Computed values

rhombohedral AgNi2IO6 (R3) by HISS (remark: not the ground state) -> largest atomic spin magnetic moment 1.801 μB
chalcopyrite CuGaSe2 by DFT-PBEsol (remark: doubtful: the gap is so narrow that the bands may be crossed or inverted) -> theoretical minimum direct band gap 0.097 eV; vs experiment: band gap = 1.68 eV (bulk)
rhombohedral Al2PAs (R3m), -0.8% (10-10) biaxial strain by DFT-PBEsol -> strain energy 1.420 meV atom⁻¹, mean in-plane stress σ∥ (positive = tensile) -1.267 GPa
SrTlO6Br (P312) by optB88-vdW -> VRH shear modulus G 27.66 GPa, Hill Young's modulus EH 74.14 GPa, second-order elastic constant C11 147.7 GPa, second-order elastic constant C12 94.75 GPa, second-order elastic constant C13 44.22 GPa
rhombohedral RbZn4P3 (R-3m) by DFT-PBEsol -> softest optical mode frequency at q = 0 (negative if unstable) 43.63 cm^-1
hexagonal MnPdP (P-62m), two-up, one-down spin sequence by DFT-HSE06 -> theoretical Eg 0.00 eV
monoclinic Tl2SiS3 (C2/m) by SG4 -> volume 25.5 Å³ per atom
monoclinic YCoIn (C2/m) by DFT-PBEsol -> E_form -0.34 eV per atom
trigonal ScSiIO6 (P312) by mBJ -> electron band mass 0.78 m_0
monoclinic Ge5Se3Te2 (C2/m), at p = 1.5 GPa by vdW-DF-C09 -> theoretical Eg 0.24 eV
orthorhombic Mg2MnSe3 (Imm2), at p = 1 GPa by MS2 (remark: doubtful) -> orientationally averaged effective hole mass (harmonic average) 0.525 m_0
cubic PbSiO4 (F-43m), lattice fixed to that of SnSiO4 by DFT-PBEsol -> theoretical Eg 1.91 eV
tetragonal TaMoCo5Pt (P4/mmm) by MACE-MPA-0 (machine-learned potential) -> bulk modulus 248 GPa
triclinic Ga4Al3As7 (P1) by SevenNet-0+D3(BJ) (machine-learned potential) -> bulk modulus 68 GPa
trigonal CoNi3Sn2 (P-3m1), -1.2% (0001) biaxial strain by BEEF-vdW -> density of states within about 0.2 eV of the Fermi energy 0.657 states/eV per atom
rhombohedral MgAl2SiO6 (R3) by LAK (remark: doubtful: it includes the strain energy of another functional's geometry) -> E_form -3.12 eV per atom